Calculations on CuIn4 in I4/mmm with AM05 (remark: doubtful: it includes the strain energy of another functional's geometry) yield a formation energy of 0.09 eV per atom.

With SevenNet-l3i5 (machine-learned potential), we obtain for MgBi2O6 (magnesium bismuth oxide) in P4_2/mnm, tetragonal a formation energy of -1.24 eV per atom.

Calculations on ScTaO4 (scandium tantalum oxide) in P-4m2, tetragonal with GGA-PBEsol yield a formation energy of -3.13 eV per atom.

With PET-OMat-S (machine-learned potential), we obtain for Mo4S3Te5 in Pm, monoclinic (remark: doubtful: it includes the strain energy of another functional's geometry) a formation energy of -0.40 eV per atom.

Calculations on MgZnO2 (magnesium zinc oxide) in Fd-3m, cubic with LDA (remark: doubtful: it includes the strain energy of another functional's geometry) yield a formation energy of -2.32 eV per atom.

Calculations on a sheet of InBi2Sb3Te9 with r2SCAN+rVV10 (remark: doubtful: it includes the strain energy of another functional's geometry) yield a formation energy of -0.15 eV per atom.

With WC, we obtain for Hg6SeSTe4 in C222 (remark: doubtful: it includes the strain energy of another functional's geometry) a formation energy of -0.16 eV per atom.

With PBE+D3, we obtain for Pb2CGe in P-4m2 (remark: doubtful: it includes the strain energy of another functional's geometry) a formation energy of 1.00 eV per atom.

Calculations on Ba2LaTi3O8 (barium lanthanum titanium oxide) in P4/mmm, tetragonal with PW91 yield a formation energy of -3.19 eV per atom.

With MACE-MPA-0 (machine-learned potential), we obtain for VS2 (vanadium sulfide) in P4_2/mnm, tetragonal a formation energy of -0.73 eV per atom.

Calculations on BaV2B2O7 in Cmcm with PBE+U yield a formation energy of -2.80 eV per atom.

Calculations on TlSe (thallium selenide) in Pm-3m, cubic with LDA yield a formation energy of -0.09 eV per atom. Measurements on TlSe (I4/mcm) find a formation enthalpy of -14.65 kcal/mol (298 K).

With SCAN, we obtain for GeBiSbS4 in R3m, rhombohedral (remark: doubtful: it includes the strain energy of another functional's geometry) a formation energy of -0.22 eV per atom.

Calculations on ZrSnS4 (zirconium tin sulfide) in P-3m1, trigonal with rVV10 yield a formation energy of -1.10 eV per atom.

With SevenNet-l3i5 (machine-learned potential), we obtain for the Mn-Ni-Bi compound MnNiBi2 in P-3m1, trigonal a formation energy of 0.07 eV per atom.

Calculations on ReMo3S8 in P-6m2 with PET-OMAD-S (machine-learned potential) (remark: doubtful: it includes the strain energy of another functional's geometry) yield a formation energy of -0.82 eV per atom.

With revPBE, we obtain for Sn2CGe in P3m1, trigonal a formation energy of 0.69 eV per atom.

With PET-OMat-S (machine-learned potential), we obtain for HgAgClBr in P3m1, trigonal a formation energy of -0.36 eV per atom.

With GGA-PBEsol, we obtain for cubic perovskite ZrSrO3 a formation energy of -3.36 eV per atom. In experiments on ZrSrO3 (Pnma), the formation enthalpy is -1778.2 kJ/mol (298 K).

Calculations on the Zr-Cu-Pb compound ZrCuPb in P6_3/mmc, hexagonal with PET-OMat-S (machine-learned potential) yield a formation energy of -0.07 eV per atom.

Calculations on AlBaAsO3F2 in P-62c, hexagonal with SevenNet-l3i5 (machine-learned potential) yield a formation energy of -2.49 eV per atom.

With r²SCAN, we obtain for Sn2Pb3Si3 (tin lead silicide) in P3m1, trigonal a formation energy of 0.25 eV per atom.

Calculations on ZnWO4 (zinc tungsten oxide) in F-43m, cubic with GGA-PBE yield a formation energy of -2.01 eV per atom. As measured, ZnWO4 (P2/c) has a formation enthalpy of -293 kcal/mol (298 K).

Calculations on the Mn-Fe-Pd-Ni compound Mn2Fe3PdNi4 in P4mm, tetragonal with GGA-PBE yield a formation energy of -0.02 eV per atom.

Calculations on Zr2SnMoS8 (zirconium tin molybdenum sulfide) in P2/m, monoclinic with MACE-MPA-0 (machine-learned potential) (remark: doubtful: it includes the strain energy of another functional's geometry) yield a formation energy of -0.94 eV per atom.

With revTPSS, we obtain for β-Sc3LaB4O12 (remark: doubtful: it includes the strain energy of another functional's geometry) a formation energy of -3.03 eV per atom.

With GGA-PBE, we obtain for RuGe in P63/mmc (started as wurtzite) a formation energy of 0.25 eV per atom.

With GGA-PBEsol, we obtain for ZrHfC2 (zirconium hafnium carbide) in P4/mmm, tetragonal (remark: doubtful: it includes the strain energy of another functional's geometry) a formation energy of -0.97 eV per atom.

With LDA, we obtain for SnZn2S2Se in Imm2, orthorhombic a formation energy of -0.48 eV per atom.

With GGA-PBEsol, we obtain for Y6InAlN8 (yttrium indium aluminum nitride) in C2/m, monoclinic a formation energy of -1.45 eV per atom.

With PBE+U, we obtain for LiMg6MnO8 in P4/mmm a formation energy of -2.82 eV per atom.

With SevenNet-l3i5 (machine-learned potential), we obtain for NaSb2NbO6 in P4mm, tetragonal a formation energy of -1.63 eV per atom.